Calculated properties

We ran r²SCAN on Sn₂Cd₂As₃N (space group C2) and found that its energy of formation is 0.0 eV/atom.